Crystal  Space group  System  Method  Remark  Isotropic ¹³⁹La hyperfine coupling a [MHz]  Axial ¹³⁹La hyperfine coupling b (A∥ = a + 2b) [MHz]
hexagonal La2O3  P-3m1  Sn on La's site, charge -2, spin 1/2, about C1 symmetry, nucleus: La with 7 O at 2.34 to 3.05 Å, 3.67 Å from the atom with the most spin  DD-PBE0 on HSE06 geometries  this charge is never the stable one; the isotropic part lacks core polarization  23.8  4.78